Calculated properties

compound & space group & system & functional & remark & result \\
\hline
ordered PtGe$_{0.5}$Si$_{0.5}$ & Pmc2$_1$, No. 26 & neutral missing platinum atom (site 3 of 4), calculated in a cell of 32 atoms & HSE06 & - & density of states within about 0.4 eV of the Fermi level 0.209 states/eV per atom \\
CaAl$_2$S$_2$Se$_2$ & Cccm, No. 66 & neutral missing calcium atom, calculated in a cell of 56 atoms & r2SCAN & - & mean outward shift of the defect site's first shell of neighbours 0.075 Å; largest shift of a host atom 0.135 Å \\
Pt$_4$B & R-3m, No. 166 & (0001) surface plane, film 21.0 angstroms in thickness & vdW-DF3-opt2 & - & calculated band gap 0.00 eV \\
Ba2SrY3Ag3In3 & Imm2 & - & r2SCAN & doubtful: it includes the strain energy of another functional's geometry & energy of mixing from SrYAgIn and BaYAgIn in the F-43m structure 3.194 meV/atom \\
roterbärite (CuPdBiSe$_3$) & - & (001) surface plane, film 6.7 angstroms in thickness & r²SCAN+D3(BJ)-ATM & - & ionization potential 5.30 eV \\
SrCuO$_2$ & Cmcm, No. 63 & strontium-site silver, 1-in-8 replacement & r2SCAN & - & substitution energy 5.70 eV \\
Ca2LaZn3 & P4/mmm & (110) surface, 10.2 Å film & r²SCAN+SOC & doubtful: it includes the strain energy of another functional's geometry & surface energy 0.74 J/m2 \\
LaPd$_6$In & P4/mmm, No. 123 & neutral missing palladium atom (next to 2 In, 2 La and 8 Pd), supercell size: 32 atoms, reference: pure elements & PBEsol & - & formation energy 1.25 eV \\